## reaction Ru(cymene)(tmm)* + O* → Ru(cymene)* + CH2C(CH2)CH2O* on Ru(0001), cymene: p-cymene, tmm: trimethylenemethane
harmonic transition-state theory on r2SCAN+rVV10//rev-vdW-DF2 results
remark: the same calculation in rev-vdW-DF2 missed its lab check on barriers; the path may rise further; only an estimate, as no saddle converged
log₁₀(k$_{1}$/s⁻¹), forward step, per site with θ = 1 for each adsorbed reactant, T = 200 °C: -0.5
log₁₀(k$_{1}$/s⁻¹), forward step, per site with θ = 1 for each adsorbed reactant, T = 300 °C: 2.0
log₁₀(k$_{1}$/s⁻¹), forward step, per site with θ = 1 for each adsorbed reactant, T = 400 °C: 3.7
log10 of the site-normalized backward rate constant in s⁻¹ at unit coverages, 300 °C: -13.9